According to HSE06 on r2SCAN geometries, a Ga atom (bonded to 6 O; 2.66 Å from the defect) at interstitial H (charge -1; as a hydroxyl; nearest metals Ga at 2.4 Å, Ga at 2.7 Å, In at 2.7 Å, Ga at 2.8 Å and In at 3.2 Å) in amorphous indium-gallium oxide (1:5 In:Ga) (remark: such values missed their lab check; a learned potential made the glass; it may ionize in a larger cell; metals trap two of the electrons, and in HSE06 such forms are almost never as stable as charge +1) has a ⁷¹Ga C_Q of 31.2 MHz.
At the HSE06 on r2SCAN geometries level, a Ga atom (bonded to 4 O; 3.57 Å from the defect) at interstitial H (charge -1; as H on metal; nearest metals Ga at 1.6 Å, Ga at 2.0 Å, Ga at 2.5 Å, Ga at 3.1 Å and Zn at 3.4 Å) in amorphous Ga-Zn oxide (Ga:Zn = 2:1) (remark: such values missed their lab check; a learned potential made the glass; usually not the lowest form at this charge) shows a ⁷¹Ga C_Q of 23.6 MHz.
At the r2SCAN meta-GGA level, a Ga atom (neighbours O at 1.82, 1.83, 1.87 and 1.92 Å; nearest metal Ga at 2.98 Å; 2.06 Å from the defect) at an O vacancy (charge +2; the missing O was bonded to 3 Ga; nearest metals Ga at 2.0 Å, Ga at 2.1 Å, Ga at 2.7 Å, Ga at 2.9 Å and Ga at 3.3 Å) in amorphous gallium-zinc oxide (5:1 Ga:Zn) (remark: such values missed their lab check; a learned potential made the glass; includes a lasting rearrangement of the glass) shows a ⁷¹Ga C_Q of 35.2 MHz and an electric field gradient asymmetry parameter of 0.24.